Simulation summary

Mo2FeB2 (space group P4/mbm) (double counting: fixed, bands: r2scan, kelvin: 600) was studied in r2SCAN+DMFT at 600 K with a fixed double counting, paramagnetic, where its charge gap of the paramagnetic DMFT solution equals 0.0 eV, its largest dynamically screened local magnetic moment along a single axis in the paramagnetic phase (DMFT) equals 1.52 μ_B and its largest DMFT instantaneous on-site magnetic moment (z component) equals 2.16 μ_B. Within r2SCAN+U+rVV10, AlNbO6Sn (space group #3) (no spin) is found to have a ΔH_f of -2.75 eV per atom.